First-principles data

compound & symmetry & case & method & total boron spin population [electrons] & total nitrogen spin population [electrons] & total silicon spin population [electrons] \\
\hline
BN & F-43m & Si on B's site next to a vacancy of B, charge -1, spin 1/2, about Cs symmetry & DD-PBE0 on HSE06 geometries & -0.01 & 1.01 & 0.00 \\